Relaxed structures from a DFT study of Al(CH3)3F adsorbed on Pt(111)

They can include metastable forms and reference structures, such as a clean host or a free molecule. Learned potentials proposed many of the starting structures, and made any amorphous part.

A slab (AlC3FH9Pt76), relaxed in rev-vdW-DF2 with the first 38 atoms held:
90
Lattice="12.1874 0 0 -6.0937 10.5546 0 0 0 22.5" pbc="T T F"
Pt 0 0 6
Pt 4.811 0.555 6
Pt 9.622 1.111 6
Pt 2.245 1.667 6
Pt 7.056 2.222 6
Pt -0.321 2.777 6
Pt 4.49 3.333 6
Pt 9.301 3.889 6
Pt 1.924 4.444 6
Pt 6.735 5 6
Pt -0.641 5.555 6
Pt 4.169 6.111 6
Pt -3.207 6.666 6
Pt 1.604 7.222 6
Pt 6.414 7.777 6
Pt -0.962 8.333 6
Pt 3.849 8.888 6
Pt -3.528 9.444 6
Pt 1.283 9.999 6
Pt 3.207 0.37 8.283
Pt 8.018 0.926 8.283
Pt 0.641 1.481 8.283
Pt 5.452 2.037 8.283
Pt 10.263 2.592 8.283
Pt 2.886 3.148 8.283
Pt 7.697 3.703 8.283
Pt 0.321 4.259 8.283
Pt 5.132 4.814 8.283
Pt -2.245 5.37 8.283
Pt 2.566 5.925 8.283
Pt 7.377 6.481 8.283
Pt 0 7.036 8.283
Pt 4.811 7.592 8.283
Pt -2.566 8.147 8.283
Pt 2.245 8.703 8.283
Pt -5.132 9.258 8.283
Pt -0.321 9.814 8.283
Pt 4.49 10.369 8.283
Pt 1.597 0.189 10.522
Pt 6.424 0.735 10.515
Pt 3.849 1.857 10.513
Pt 6.106 3.516 10.523
Pt 3.508 4.626 10.529
Pt 5.777 6.286 10.515
Pt 3.208 7.404 10.517
Pt -4.157 7.937 10.528
Pt 0.639 8.505 10.524
Pt 5.459 9.068 10.516
Pt -1.931 9.622 10.514
Pt 2.902 10.199 10.53
Pt 11.233 1.341 10.58
Pt 8.701 2.435 10.578
Pt 1.239 2.976 10.58
Pt 8.382 5.152 10.582
Pt 0.922 5.717 10.58
Pt -1.593 6.801 10.58
Pt -1.278 4.072 10.817
Pt 4.815 0.563 12.807
Pt 9.616 1.077 12.835
Pt 2.315 1.659 12.782
Pt 7.03 2.173 12.782
Pt 4.505 3.338 12.818
Pt 1.961 4.448 12.835
Pt 6.691 5.039 12.79
Pt 4.176 6.115 12.823
Pt -3.224 6.694 12.837
Pt 1.673 7.242 12.785
Pt 6.416 7.766 12.824
Pt -0.988 8.399 12.783
Pt 3.863 8.881 12.821
Pt -3.533 9.448 12.815
Pt 1.287 9.991 12.813
Pt 6.087 10.482 12.785
Pt -0.579 5.706 13.146
Pt -0.22 2.646 13.152
Pt 9.158 3.869 13.151
Al -1.265 4.077 14.814
H 0.144 7.459 15.041
H 0.886 1.118 15.054
C 0.246 2.007 15.138
H 7.3 3.635 15.062
C 8.388 3.772 15.143
C -0.272 6.445 15.128
H -0.655 1.709 15.695
H 0.812 2.771 15.69
H 8.785 2.909 15.698
H 8.562 4.705 15.697
H 0.459 5.837 15.681
H -1.216 6.525 15.686
F -1.251 4.085 16.479

A slab (AlC3FH9Pt76), relaxed in rev-vdW-DF2 with the first 38 atoms held:
90
Lattice="12.1874 0 0 -6.0937 10.5546 0 0 0 22.5" pbc="T T F"
Pt 0 0 6
Pt 4.811 0.555 6
Pt 9.622 1.111 6
Pt 2.245 1.667 6
Pt 7.056 2.222 6
Pt -0.321 2.777 6
Pt 4.49 3.333 6
Pt 9.301 3.889 6
Pt 1.924 4.444 6
Pt 6.735 5 6
Pt -0.641 5.555 6
Pt 4.169 6.111 6
Pt -3.207 6.666 6
Pt 1.604 7.222 6
Pt 6.414 7.777 6
Pt -0.962 8.333 6
Pt 3.849 8.888 6
Pt -3.528 9.444 6
Pt 1.283 9.999 6
Pt 3.207 0.37 8.283
Pt 8.018 0.926 8.283
Pt 0.641 1.481 8.283
Pt 5.452 2.037 8.283
Pt 10.263 2.592 8.283
Pt 2.886 3.148 8.283
Pt 7.697 3.703 8.283
Pt 0.321 4.259 8.283
Pt 5.132 4.814 8.283
Pt -2.245 5.37 8.283
Pt 2.566 5.925 8.283
Pt 7.377 6.481 8.283
Pt 0 7.036 8.283
Pt 4.811 7.592 8.283
Pt -2.566 8.147 8.283
Pt 2.245 8.703 8.283
Pt -5.132 9.258 8.283
Pt -0.321 9.814 8.283
Pt 4.49 10.369 8.283
Pt 1.604 0.178 10.516
Pt 6.419 0.74 10.518
Pt 11.23 1.314 10.527
Pt 3.848 1.85 10.528
Pt 1.263 2.966 10.525
Pt 6.112 3.53 10.527
Pt 3.526 4.627 10.517
Pt 5.796 6.277 10.528
Pt 3.208 7.395 10.514
Pt 0.625 8.505 10.527
Pt 5.464 9.067 10.515
Pt -1.918 9.605 10.525
Pt 2.886 10.185 10.515
Pt 8.684 2.45 10.563
Pt 0.915 5.731 10.566
Pt -4.137 7.917 10.566
Pt -1.304 4.105 10.689
Pt 8.386 5.186 10.688
Pt -1.617 6.812 10.684
Pt 4.802 0.558 12.816
Pt 9.638 1.039 12.779
Pt 2.25 1.681 12.82
Pt 7.006 2.184 12.78
Pt -0.299 2.753 12.841
Pt 4.502 3.328 12.817
Pt 1.99 4.415 12.785
Pt 6.721 4.995 12.845
Pt 4.18 6.108 12.821
Pt 1.659 7.256 12.782
Pt 6.362 7.8 12.787
Pt -0.945 8.361 12.837
Pt 3.857 8.88 12.807
Pt -3.531 9.519 12.782
Pt 1.287 9.997 12.818
Pt -6.087 10.553 12.823
Pt 9.241 3.722 13.158
Pt -0.477 5.574 13.152
Pt -3.299 6.808 13.155
Al -2.252 5.365 14.806
H 8.53 1.976 15.047
C 8.946 2.99 15.138
C 0.268 5.693 15.145
H 1.354 5.85 15.061
C -3.712 7.455 15.143
H -4.318 8.369 15.054
H 9.893 2.91 15.691
H 8.219 3.599 15.693
H 0.111 4.758 15.701
H -0.144 6.55 15.697
H 7.883 6.716 15.7
H -2.799 7.721 15.695
F -2.269 5.346 16.472
